Computed values

According to r2SCAN meta-GGA, the (10-14) surface of Th2Mn3Al (R-3m) has an electron work function of 3.9 eV.
At the r2SCAN meta-GGA level, a (210)-oriented TaRuAs surface (Pnma) shows an electron work function of 4.4 eV.
At the r2SCAN meta-GGA level, a (01-11)-oriented ZrTiVMn3 surface (P-3m1) shows an electron work function of 3.8 eV.
At the r2SCAN meta-GGA level, a (010)-oriented Hf2TiN surface (Immm) shows an electron work function of 3.4 eV.
At the r2SCAN meta-GGA level, the (010) surface of Ba2Fe3PdAs4 (Ibam) shows an electron work function of 1.9 eV.
At the r2SCAN+rVV10 level, a (041)-oriented NbTe5 surface (Cmcm) shows an electron work function of 4.4 eV.
According to r2SCAN meta-GGA, the (013) surface of YCoSi2 (Immm) (no spin) has an electron work function of 3.6 eV.
At the r2SCAN meta-GGA level, the (111) surface of Hf2Se3 (Fddd) shows an electron work function of 4.4 eV.
At the r2SCAN meta-GGA level, the (210) surface of Fe3Si (Pm-3n) shows an electron work function of 4.4 eV.
At the r2SCAN meta-GGA level, a (22-43)-oriented Fe8Al surface (R-3) shows an electron work function of 3.8 eV.
At the r2SCAN meta-GGA level, the (101) surface of TcNiSi2 (P21) (no spin) shows an electron work function of 5.0 eV.
According to r2SCAN+rVV10, a (211)-oriented BaSrAg2Bi2 surface (Pnnm) has an electron work function of 3.5 eV.